Crystal & Symmetry & Case & Functional & Remark & E_form [eV] \\
\hline
monoclinic ordered PbS₀.₄Se₀.₆ & C2/m & neutral lead on the sulfur site, 30-atom supercell, elemental reference states & mBEEF & doubtful: it includes the strain energy of another functional's geometry & 3.07 \\
trigonal WTi₂C₂Si & P3m1 & neutral hydrogen interstitial defect, 48-atom supercell, elemental reference states & r2SCAN & - & 0.58 \\
orthorhombic Nb₁₃Au₃ & Amm2 & neutral gold vacancy (next to 3 Au and 11 Nb), 32-atom cell, Nb-rich growth conditions & MACE-MPA-0 (machine-learned potential) & - & 2.10 \\
tetragonal CaZn₄Si₃ & P4/mmm & neutral zinc on the silicon site (5-fold site), 32-atom supercell, elemental reference states & PBEsol & - & -0.01 \\
Pb3SnS4 & P-1 & neutral S vacancy (next to 4 Pb and 2 Sn), 32-atom cell, from the pure elements & optB88-vdW & doubtful: it includes the strain energy of another functional's geometry & 2.42 \\
monoclinic B₄PAs₂Sb & Cm & neutral phosphorus on the antimony site, 48-atom supercell, elemental reference states & PBEsol & - & -1.67 \\
monoclinic HfTi₃Mo₄C₈ & P2/m & neutral hafnium on the titanium site (site 2 of 2), 32-atom supercell, elemental reference states & PBEsol & - & 0.19 \\
orthorhombic Zr₃B₄ & Immm & neutral hydrogen interstitial defect, 35-atom cell, B-rich growth conditions & r2SCAN & - & -0.78 \\
Mg7NiO8 & P4/mmm & neutral Mg vacancy (site 1 of 4), 32-atom cell, from the pure elements & vdW-DF-cx & doubtful: it includes the strain energy of another functional's geometry & 6.67 \\
trigonal Hf₅S₂Se₆Te₂ & P3m1 & neutral oxygen interstitial defect, 45-atom supercell, elemental reference states & r2SCAN+D3(BJ)-ATM & doubtful: it includes the strain energy of another functional's geometry & -2.25 \\
rhombohedral Cd₇HgS₇Se & R3m & neutral sulfur vacancy (site 3 of 7), 48-atom supercell, elemental reference states & r2SCAN+SOC & doubtful: it includes the strain energy of another functional's geometry & 3.04 \\
LaRhAsO & P4/nmm & neutral Rh vacancy, 32-atom cell, from the pure elements & r2SCAN+rVV10+SOC & doubtful: it includes the strain energy of another functional's geometry & 1.36 \\